Compound & Symmetry & System & Method & Result \\
\hline
rhombohedral Zn$_7$S$_4$Se$_3$ & R3m & phosphorus replacing sulfur (site 1 of 4), 8.33% P & r2SCAN & unit cell dimension a 3.890 Å; length of lattice vector c 67.04 Å; average bond length at the dopant site (4 nearest neighbors) 2.312 Å; volumetric strain based on volume per atom 0.092 % \\
NiAs-type aluminum arsenide & - & zirconium replacing aluminum, 1 in 18 & r2SCAN & unit cell dimension a 3.763 Å; length of lattice vector c 5.983 Å; average bond length at the dopant site (6 nearest neighbors) 2.710 Å; volumetric strain based on volume per atom 1.463 % \\
AgHg2AlS4 & I-42m & - & r2SCAN & unit cell dimension a 5.837 Å; length of lattice vector c 11.05 Å \\
tetragonal iron(II,III) oxide & I4$_1$/amd & phosphorus replacing oxygen, 1 in 16 & r2SCAN & unit cell dimension a 5.996 Å; length of lattice vector c 8.394 Å; average bond length at the dopant site (4 nearest neighbors) 2.198 Å; volumetric strain based on volume per atom -0.021 % \\
monoclinic NiAgCu$_2$Al$_6$ & Cm & - & r2SCAN & unit cell dimension a 12.25 Å; b lattice parameter 4.122 Å; length of lattice vector c 7.257 Å \\
trigonal Mg$_6$Pd$_2$Cu & P$\bar{3}$m1 & gold replacing copper, 1 in 4 & r2SCAN & unit cell dimension a 4.596 Å; length of lattice vector c 8.627 Å; average bond length at the dopant site (8 nearest neighbors) 2.753 Å; volumetric strain based on volume per atom 0.817 % \\
RuZnSn4 & I4/mcm & - & r2SCAN & unit cell dimension a 6.781 Å; length of lattice vector c 10.93 Å \\
monoclinic Mn$_3$Fe$_3$Pt$_2$Ni$_4$ & P2/m & - & PBEsol & unit cell dimension a 7.578 Å; b lattice parameter 2.620 Å; length of lattice vector c 7.678 Å \\
rhombohedral Ga$_3$Al$_4$P$_6$As & R3m & - & r2SCAN & unit cell dimension a 3.888 Å; length of lattice vector c 66.64 Å \\
orthorhombic Tl$_4$InI$_5$ & Immm & - & HSE06 & unit cell dimension a 5.017 Å; b lattice parameter 7.094 Å; length of lattice vector c 25.08 Å; D$_{calc}$ 5.830 g/cm3; average nearest-neighbor distance ⟨d$_{NN}$⟩ 3.540 Å; shortest interatomic distance 3.526 Å \\
monoclinic BaGa$_4$O$_7$ & C2/c & nitrogen replacing oxygen (site 3 of 4), 1 in 14 & r2SCAN & unit cell dimension a 13.65 Å; b lattice parameter 9.485 Å; length of lattice vector c 5.799 Å; average bond length at the dopant site (2 nearest neighbors) 1.870 Å; volumetric strain based on volume per atom 1.097 % \\
Zr2PdGa & P4/mmm & Al substituting for Ga, 25% Al & r2SCAN & unit cell dimension a 3.054 Å; length of lattice vector c 7.890 Å; average bond length at the dopant site (12 nearest neighbors) 2.982 Å; volumetric strain based on volume per atom 0.329 % \\